DFT results

Calculations on Ba2NiO4 (No. 69) with PBEsol yield a mean density of states in a window of roughly ±0.4 eV centred on EF of 1.007 states/eV per atom.
With BEEF-vdW, we obtain for a neutral Mo monovacancy (V_Mo) (next to 2 Mo and 6 W) in Mo3W5 (No. 25) (32-atom host supercell) a mean density of states in a window of roughly ±0.4 eV centred on EF of 0.550 states/eV per atom.
With SCAN+rVV10, we obtain for Y3Ag3Si2Ge (P31m) a mean density of states in a window of roughly ±0.4 eV centred on EF of 0.162 states/eV per atom.
With PBEsol, we obtain for Ca2MgPd4Sb3 (P-4m2) a mean density of states in a window of roughly ±0.4 eV centred on EF of 0.462 states/eV per atom.
Calculations on a neutral Zn monovacancy (V_Zn) (13-fold site) in HfPdZn4 (No. 123) (24-atom host supercell) with HSE06 yield a mean density of states in a window of roughly ±0.4 eV centred on EF of 0.421 states/eV per atom.
Calculations on AlCNbZr (No. 164) with TM yield a mean density of states in a window of roughly ±0.4 eV centred on EF of 0.385 states/eV per atom.
With r2SCAN, we obtain for Ag-site Bi (Bi_Ag) in Ag3Pt (No. 221) (on 1 of 24 sublattice sites) a mean density of states in a window of roughly ±0.4 eV centred on EF of 0.258 states/eV per atom.
With HISS, we obtain for B6Ti5 (No. 65) a mean density of states in a window of roughly ±0.4 eV centred on EF of 0.282 states/eV per atom.